Calculated properties

r²SCAN run on wurtzite AlN with La on 8.33% of the cation sites, (0001) film at -3% biaxial strain, one quasi-random Al44La4N48 cell, single domain (remark: not checked against measurements) finished: piezoelectric coefficient e33 = 0.97 C/m2, piezoelectric coefficient e31 = -0.71 C/m2, piezoelectric coefficient e15 = -0.64 C/m2, e31,f = -0.99 C/m2